DFT results

Formula; Symmetry; Case; Theory; Remark; Result
reaction TiI4* + SiCl3* → TiI3* + SiCl3I* on Si-terminated C49-TiSi2(021) (axes a < c < b); -; -; harmonic transition-state theory on rev-vdW-DF2; "this method missed its lab check on barriers; close to its periodic image, so may depend on the cell's size; further bonds break past the saddle"; 300 °C reverse rate constant per site at unit coverages, log10(k/s⁻¹) 11.3
β-Ni3Sb; Fm-3m; r2SCAN structure; LAK; the lattice has imaginary phonons at 295 K in one or more functionals; "G/A (ballistic) across (001) 1.13 ×10¹⁵ S/m²; G/A (ballistic) across (110) 1.08 ×10¹⁵ S/m²; G/A (ballistic) across (111) 1.11 ×10¹⁵ S/m²"
N on O's site in amorphous InGaZnO4 (cooled at 270 K/ps); -; at an O site originally bonded to Ga at 1.90 Å, Ga at 2.04 Å, In at 2.12 Å, In at 2.30 Å, Fermi level at the conduction band minimum, against ½N2 and ½O2; HSE06; "a learned potential made the glass; not checked against measurements, and a related check on crystals missed; a single hole may be bound too weakly; one site in one model"; formation energy in charge state 0 4.94 eV
gas-phase reaction B(SiH3)Cl2 → BCl2 + SiH3; -; -; CCSD(T)//PBE0-D3(BJ); not checked against measurements; bond dissociation enthalpy at 298 K 355.9 kJ/mol